First-principles data

Formula; Space group; System; Theory; Remark; Result
elementary step Al(acac)(CH3CH(CH2)CH3)2* → Al(acac)(CH3CH(CH2)CH3)* + CH3CH(CH2)CH3* over RuAl(110) with mixed Al/Ru termination; -; acac: acetylacetonate; optB88-vdW//rev-vdW-DF2; the same calculation in rev-vdW-DF2 missed its lab check; "intrinsic activation energy of the surface step, from the adsorbed reactant 0.65 eV; transition-state energy relative to the gas-phase reactant -1.77 eV"
reaction SiF* → F* + Si* on Si-terminated NbSi2(10-12) precovered with 13.7 Si per nm²; -; 1.53 nm² surface supercell; RPBE//rev-vdW-DF2; "not checked against measurements; the surface itself rearranges; the layer has a lower arrangement that the search missed"; ΔE_rxn (species adsorbed separately) -0.33 eV
the reaction Zr(CH3)I3* → ZrI3* + CH3* on Al-terminated D023-ZrAl3(110); -; -; harmonic transition-state theory on rev-vdW-DF2; this method missed its lab check on barriers; "log10 of the forward rate coefficient in s⁻¹ at 200 °C 6.8; log10 of the forward rate coefficient in s⁻¹ at 300 °C 8.0; log10 of the forward rate coefficient in s⁻¹ at 400 °C 8.8; log10 of the reverse reaction rate per site in s⁻¹ at unit coverages and 300 °C 9.1"
AlN; -; Al vacancy defect next to a Zr dopant on an Al site, charge 0, spin 1, about Cs symmetry, nucleus: Al with 4 N at 1.87 to 1.89 Å, 1.87 Å from the atom with the most spin, mean of 2 alike, the lower in isotropic coupling's size of 2 such; DD-PBE0 on HSE06 geometries; the isotropic part lacks core polarization; "isotropic hyperfine parameter a for ²⁷Al -14.6 MHz; ²⁷Al dipolar hyperfine coupling b (A_∥ = a_iso + 2b) 0.61 MHz"
transition state of the gas-phase ligand metathesis of HfCl4 with SiF4 yielding HfCl3F and SiClF3; -; singlet PES; ωB97X-D3(BJ); -; "forming Si–Cl bond length 2.32 Å; Mayer bond order of the forming Si-Cl bond 0.68"
Si(100)-(2×1), with one OH and one H on each dimer, and every OH on the same side of the row; -; "reaction O-H* + O-SiH2(NEt2)* → (O)2SiH2* + HNEt2 (later ligand exchange; following O-H* + SiH2(NEt2)2 → O-SiH2(NEt2)* + HNEt2; the grafted Si is bonded to one O of the surface), 1.18 nm² cell"; transition-state theory on HSE06-D3(BJ)//r²SCAN+rVV10 with a CCSD(T) cluster correction; "r2SCAN+rVV10 missed its lab check on barriers; may be largely strain"; "log₁₀(k/s⁻¹) for barrier crossing at 100 °C 0.4; log₁₀(k/s⁻¹) for barrier crossing at 200 °C 3.0; log₁₀(k/s⁻¹) for barrier crossing at 300 °C 4.6; log₁₀(k/s⁻¹) for barrier crossing at 400 °C 5.8"
zinc-blende GaP; F-43m; Rh on Ga's site; r²SCAN with HSE06 band edges; -; lowest value of q among the stable charge states -2 e
MgO; -; Cu interstitial, charge state +2, 1 unpaired electron; HSE06; "its small supercell probably lowers the symmetry; rough, as an atom is too loosely held to be harmonic"; "Cu–O bond-stretching stiffness for each of the 2 O atoms closest to Cu 17.8 eV/Å²; k_stretch(Cu–O) for the 3rd nearest O 4.9 eV/Å²; spring constant along the line from copper to the 4th closest oxygen atom 4.1 eV/Å²; k_stretch(Cu–Mg) for the nearest Mg 9.8 eV/Å²; Cu–Mg stretching force constant for the 2nd nearest Mg atom 9.1 eV/Å²; radial force constant per pair for the 3rd to 4th shortest Cu–Mg distances 7.2 eV/Å²"